Calculated properties

| compound | case | theory | density of states N(E) averaged over approximately EF ± 0.2 eV [states/eV per atom] |
|---|---|---|---|
| CrB-type CaSi(001) surface | 3.9 Å thick film | PBEsol | 1.223 |